RbTeO3 (Fm-3m) by DFT-r2SCAN => splitting between the top two valence bands at the VBM 1.51 eV, smallest vertical gap to the next band up among states near the conduction band edge 4.82 eV, minimum splitting between the top two valence bands near the VBM 0.97 eV, splitting between the spin-up and spin-down conduction band minima 0.00 eV, abs(Ev↑ − Ev↓) 0.00 eV
In2Mg2S5 (P-3m1, #164) by DFT-r2SCAN => splitting between the top two valence bands at the VBM 0.00 eV, smallest vertical gap to the next band up among states near the conduction band edge 0.73 eV, minimum splitting between the top two valence bands near the VBM 0.00 eV, avg. in-plane mh* from r2SCAN 1.70 m_0
Se4SiSn2 (Pc, #7) by DFT-r2SCAN => splitting between the top two valence bands at the VBM 0.05 eV, smallest vertical gap to the next band up among states near the conduction band edge 0.02 eV, minimum splitting between the top two valence bands near the VBM 0.02 eV, splitting between the spin-up and spin-down conduction band minima 0.00 eV, abs(Ev↑ − Ev↓) 0.00 eV, averaged effective mass of the heavier carrier type (electron or hole) 0.93 m_0
Zn2SeCl2 (P-4m2) by r2SCAN+rVV10 => splitting between the top two valence bands at the VBM 0.00 eV, smallest vertical gap to the next band up among states near the conduction band edge 0.89 eV, minimum splitting between the top two valence bands near the VBM 0.00 eV, splitting between the spin-up and spin-down conduction band minima 0.00 eV, abs(Ev↑ − Ev↓) 0.00 eV, electron effective mass averaged in the layer plane 0.25 m_0
MnCl3 (R3) by r2SCAN+rVV10 => splitting between the top two valence bands at the VBM 0.00 eV, smallest vertical gap to the next band up among states near the conduction band edge 0.00 eV, minimum splitting between the top two valence bands near the VBM 0.00 eV
PbSn(CN2)2 (Pmc21) by r2SCAN+rVV10 => splitting between the top two valence bands at the VBM 0.31 eV, smallest vertical gap to the next band up among states near the conduction band edge 0.00 eV, minimum splitting between the top two valence bands near the VBM 0.00 eV, lightest in-plane hole effective mass 0.26 m_0, in-plane hole effective mass anisotropy (max/min) 16.7
CuMnSe2Tl (I-4m2, #119) by DFT-r2SCAN => splitting between the top two valence bands at the VBM 0.14 eV, smallest vertical gap to the next band up among states near the conduction band edge 0.11 eV, minimum splitting between the top two valence bands near the VBM 0.09 eV, splitting between the spin-up and spin-down conduction band minima 0.00 eV, abs(Ev↑ − Ev↓) 0.00 eV
α-HfIN by DFT-r2SCAN => splitting between the top two valence bands at the VBM 0.25 eV, smallest vertical gap to the next band up among states near the conduction band edge 1.53 eV, minimum splitting between the top two valence bands near the VBM 0.20 eV, limited DOS mass of electrons calculated with r2SCAN 0.42 m_0
O5Sc2Sr3Te (P4/mmm, #123) by r2SCAN+rVV10 => splitting between the top two valence bands at the VBM 1.43 eV, smallest vertical gap to the next band up among states near the conduction band edge 0.20 eV, minimum splitting between the top two valence bands near the VBM 0.90 eV, splitting between the spin-up and spin-down conduction band minima 0.00 eV, abs(Ev↑ − Ev↓) 0.00 eV, averaged effective mass of the heavier carrier type (electron or hole) 0.68 m_0
In2S4Zn (P6_3mc, #186) by r2SCAN+rVV10 => splitting between the top two valence bands at the VBM 0.00 eV, smallest vertical gap to the next band up among states near the conduction band edge 0.39 eV, minimum splitting between the top two valence bands near the VBM 0.00 eV, average in-plane hole effective mass 0.54 m_0
AuK3Sn4 (Pmmn, #59) by r2SCAN+rVV10 => splitting between the top two valence bands at the VBM 0.00 eV, smallest vertical gap to the next band up among states near the conduction band edge 0.00 eV, minimum splitting between the top two valence bands near the VBM 0.00 eV, averaged effective mass of the heavier carrier type (electron or hole) 0.48 m_0, electron–hole directional contrast 2.6
CrI3Rb (C2/c, #15) by r2SCAN+rVV10 => splitting between the top two valence bands at the VBM 1.13 eV, smallest vertical gap to the next band up among states near the conduction band edge 1.91 eV, minimum splitting between the top two valence bands near the VBM 0.91 eV
Br5InSn2 (I4/mcm, #140) by DFT-r2SCAN => splitting between the top two valence bands at the VBM 0.21 eV, averaged effective mass of the heavier carrier type (electron or hole) 1.18 m_0, ⟨m*⟩(heavier carrier)/⟨m*⟩(lighter carrier) 2.54
3R-Cl2Zr by r2SCAN+rVV10 => splitting between the top two valence bands at the VBM 3.00 eV, smallest vertical gap to the next band up among states near the conduction band edge 0.53 eV, minimum splitting between the top two valence bands near the VBM 3.00 eV, average in-plane hole effective mass 0.47 m_0
Cd5Cl10S4Zr2 (P2, #3) by a calculation of effective masses (r2SCAN on HSE06+D3's structure, without spin-orbit coupling) => splitting between the top two valence bands at the VBM 0.08 eV, smallest vertical gap to the next band up among states near the conduction band edge 0.50 eV, minimum splitting between the top two valence bands near the VBM 0.00 eV, splitting between the spin-up and spin-down conduction band minima 0.00 eV, abs(Ev↑ − Ev↓) 0.00 eV
Cs2H5Rh (P4/mmm, #123) by DFT-r2SCAN => splitting between the top two valence bands at the VBM 0.00 eV, smallest vertical gap to the next band up among states near the conduction band edge 1.80 eV, minimum splitting between the top two valence bands near the VBM 0.00 eV, complexity factor Nv*K* for electrons 6.6